DFT results

At the r2SCAN+U+rVV10 level, Na3MoCl6 (space group P-31c) shows a ρ of 2.57 g/cm^3 and a formation energy with respect to competing phases of -2 meV/atom.
At the an estimate of Ce³⁺'s light (r2SCAN+U ΔSCF and a learned potential's force constants, scaled to measurement) level, K3GdBr3Cl3 (space group R3) shows an estimated Ce³⁺ 5d–4f photoluminescence (PL) energy of 3.48 eV.
According to r2SCAN+rVV10, the (001) Bi2Ga4S9 surface (space group P21/m) has a surface energy γ of 0.41 J/m2.
At the r2SCAN meta-GGA level, the (011) surface of Ti6ON2 (space group Pnnm) shows a surface energy γ of 2.48 J/m2.
According to r2SCAN meta-GGA, the (110) surface of Pd6P (space group P21/c) has a surface energy γ of 1.51 J/m2.
According to G₀W₀@r2SCAN (with r2SCAN's spin-orbit coupling added), BiSbS3 (space group Pnma) has a smallest direct bandgap in single-shot GW (G₀W₀) with spin–orbit effects of 1.51 eV and a theoretical energy of the minimum direct gap above Eg in G₀W₀ with SO coupling of 0.08 eV.
According to r2SCAN meta-GGA, V (space group Pm-3n) has a largest site-resolved magnetic moment of 0.53 μ_B, a magnetization of 0.00 T, a magnitude of the spin polarisation of the Fermi-level density of states of 0.00 % and an energy gain of the FM state over the most stable alternative spin configuration of -4 meV per magnetic atom.
At the HSE06 hybrid DFT level, Ag2Al2Te3Se (space group C2) shows a hole Fermi surface complexity factor (HSE06) of 0.9, a minimum effective mass of holes over all directions at the HSE06 level of 0.32 m_e, a maximum effective mass of holes over all directions with the HSE06 hybrid functional of 0.89 m_e, a smallest HSE06-calculated vertical energy distance from the hole band to the next band near the VB edge of 0.11 eV, an assured Nv*K* for holes (HSE06) of 0.9 and an assured hole density-of-states effective mass (HSE06) of 0.50 m_e.
At the r2SCAN meta-GGA level, the (130) surface of ZnSc6S4 (space group Cmcm) (remark: on (130), next to Sc) shows a dissociation barrier of adsorbed NH3 (r2SCAN) of 0.52 eV and a transition-state (TS) energy for NH3 splitting at the r2SCAN level of -0.494 eV.
According to HSEsol, Mg7Cd8SnSe8S8 (space group Cm) has a theoretical Eg^SOC of 1.97 eV, a ρ of 4.21 g/cm^3 and a formation energy with respect to competing phases of 80 meV/atom.
According to r2SCAN meta-GGA, the (0001) NbMn2 Laves phase surface has a surface energy γ of 2.60 J/m2.
At the HSE06 hybrid DFT level, Bi2SnSe4 (space group R-3m) shows a theoretical band gap of 0.90 eV.
According to DFT (PBEsol), L21 Ni2VAl has a magnetization M of 0.00 μ_B/atom.
At the the study of doping limits (r2SCAN, against HSE06's band edges) level, PrCuSe2 (space group P21/c) shows an n-type pinning energy below the CBM of 0.81 eV, a p-type doping limit above the VBM of -0.01 eV and a lower of the two doping limits, each measured into the gap from its band edge of -0.01 eV.
According to r2SCAN meta-GGA, Mg2Pd5Pt4 (space group P-1) has a magnetization M of 0.00 μ_B/atom.
At the HSE06 hybrid DFT level, Sm2Bi2Ti3O12 (space group I4/mmm) (remark: 4f levels left out) shows a theoretical band gap of 3.64 eV.
At the r2SCAN meta-GGA level, D022 TiAl3 (space group I4/mmm) shows a root mean square Fermi velocity of 5.46 10⁵ m/s, an a-axis plasma frequency of 4.54 eV, a plasma frequency for light polarized along b of 4.54 eV and a c-axis plasma frequency of 4.14 eV.
At the r2SCAN+rVV10 level, interstitial Pd in CuGeAsTe (space group R3m) shows a binding energy of an extra palladium atom to the host lattice of -0.30 eV, an excess volume of the cell with one added Pd atom over the pristine cell of 11.1 Å^3 and a change in the cell's net magnetic moment due to a single palladium interstitial of 0.00 μ_B.
At the r2SCAN meta-GGA level, the (10-11) 9R-BaMnO3 surface (space group R-3m) (remark: on (10−11), O next to Mn, H to Mn and O) shows a transition-state (TS) energy for H2O splitting at the r2SCAN level of -0.85 eV.
At the r2SCAN meta-GGA level, Bi3OsTa12O36 (space group Cm) shows a theoretical band gap of 1.40 eV.
According to r2SCAN+rVV10, CsAg3Se2 (space group C2/m) has an elongation of the Wulff shape of 1.19, a flatness of the Wulff polyhedron of 1.08, a fraction of the Wulff shape covered by the predominant {hkl} family of 23 %, a surface energy weighted by Wulff facet area fractions of 0.44 J/m2, an energy of formation for a particle 5 nanometres in size of -0.439 eV atom⁻¹ and a sphericity (Wulff construction) of 0.92.
At the r2SCAN+rVV10 level, TiNi3Al2 (space group P-3m1) shows a B0 of 183 GPa.
At the r2SCAN meta-GGA level, BaCuSi2O6 (space group I4/mmm) shows a largest site-resolved magnetic moment of 0.67 μ_B, a magnetization of 0.00 T and an energy gain of the FM state over the most stable alternative spin configuration of -7 meV per magnetic atom.
At the HSE06 hybrid DFT level, PmAg3Te3 (space group R-3) (remark: 4f levels left out) shows a theoretical minimum vertical gap between the valence and conduction bands of 1.78 eV and a theoretical Eg^SOC of 1.49 eV.